Simulation summary

compound  symmetry  functional  formation enthalpy [eV atom⁻¹]
triclinic GdY2Sc3O6(O2)3  P1  r²SCAN  -3.14
triclinic Ga(OH)2F  P-1  vdW-DF3-opt2  -1.71